First-principles data

[PBEsol + non-self-consistent spin-orbit coupling on rescaled r²SCAN geometries] PtAl (P213), free-standing 0.59 nm diameter [111] nanowire, 16 atoms per repeat, as Al8Pt8, 300 K, current along the wire (remark: not checked against measurements; partly reconstructed from the ideal cut): G_ball = 1.17 G₀, ballistic conductance normalised to cross-sectional area = 0.331 ×10¹⁵ S/m², ratio of ballistic conductance per cross-sectional area to that of the bulk = 1.63, relative conductivity σ/σ_bulk (constant-τ approximation, same τ for both) = 0.803